DFT results

When wurtzite ZnO doped with 8.33% Be on the cation sites ((0001) film, +1% biaxial strain, one Zn₄₄Be₄O₄₈ SQS, single-domain) is calculated with r²SCAN+rVV10, the electronic (clamped-ion) part of the piezoelectric coefficient e33 is -0.64 C/m², the piezoelectric tensor component e33, internal-displacement contribution is 2.07 C/m² and the C33 (clamped-ion) is 310 GPa.
When Mg-doped polar orthorhombic ZrO₂ (Pca2₁) with Mg on 6.25% of cation sites and charge-compensating vacancies on 3.12% of O sites ((001) film with ε_xx = ε_yy = 0% in the film plane, one quasirandom Zr₃₀Mg₂O₆₂ supercell, monodomain, index 1 for the long axis, index 3 for the polarization direction relative to fluorite) is calculated with r²SCAN+rVV10 (remark: the polar phase is strongly distorted), the electronic (clamped-ion) part of the piezoelectric coefficient e33 is 0.48 C/m², the piezoelectric tensor component e33, internal-displacement contribution is -0.80 C/m² and the C33 (clamped-ion) is 433 GPa.
We ran r²SCAN+rVV10 on polar Pca2₁ ZrO₂ with cation-site fractions of 3.12% Al and 3.12% Ta (cell and ions relaxed to zero stress, single Zr₃₀AlTaO₆₄ SQS cell, single-domain state, 1 along the long axis, 3 along P measured from the fluorite phase) and found that its electronic (clamped-ion) part of the piezoelectric coefficient e33 is 0.64 C/m², its piezoelectric tensor component e33, internal-displacement contribution is -2.42 C/m² and its C33 (clamped-ion) is 431 GPa.
When Er-doped polar orthorhombic ZrO₂ (Pca2₁) with Er on 12.5% of cation sites and charge-compensating vacancies on 3.12% of O sites (cell and ions relaxed to zero stress, single Zr₂₈Er₄O₆₂ SQS cell, single-domain state, 1 along the long axis, 3 along P measured from the fluorite phase) is calculated with r²SCAN+rVV10 (remark: a more distorted form of the stress-free polar phase is lower), the electronic (clamped-ion) part of the piezoelectric coefficient e33 is 0.55 C/m², the piezoelectric tensor component e33, internal-displacement contribution is -1.61 C/m² and the C33 (clamped-ion) is 414 GPa.
We ran r²SCAN+rVV10 on wurtzite GaN with Sc on 16.7% of the cation sites ((0001) film at +2% biaxial strain, one quasi-random Ga40Sc8N48 cell, single domain) and found that its electronic (clamped-ion) part of the piezoelectric coefficient e33 is -0.79 C/m², its piezoelectric tensor component e33, internal-displacement contribution is 2.47 C/m² and its C33 (clamped-ion) is 381 GPa.
When wurtzite AlN with 4.17% Ca and 4.17% Zr on the cation sublattice (fully relaxed, single Al₄₄Ca₂Zr₂N₄₈ SQS, single domain) is calculated with r²SCAN+rVV10, the electronic (clamped-ion) part of the piezoelectric coefficient e33 is -0.46 C/m², the piezoelectric tensor component e33, internal-displacement contribution is 2.18 C/m² and the C33 (clamped-ion) is 439 GPa.
When wurtzite AlN doped with 8.33% Y on the cation sites ((0001) film, -2% biaxial strain, one Al₄₄Y₄N₄₈ SQS, single-domain) is calculated with r²SCAN+rVV10, the electronic (clamped-ion) part of the piezoelectric coefficient e33 is -0.57 C/m², the piezoelectric tensor component e33, internal-displacement contribution is 1.89 C/m² and the C33 (clamped-ion) is 473 GPa.
We ran r²SCAN+rVV10 on polar Pca2₁ HfO₂ with cation-site fractions of 12.5% Gd and 12.5% Nb (cell and ions relaxed to zero stress, single Hf₂₄Gd₄Nb₄O₆₄ SQS cell, single-domain state, 1 along the long axis, 3 along P measured from the fluorite phase) and found that its electronic (clamped-ion) part of the piezoelectric coefficient e33 is 0.63 C/m², its piezoelectric tensor component e33, internal-displacement contribution is -2.47 C/m² and its C33 (clamped-ion) is 436 GPa.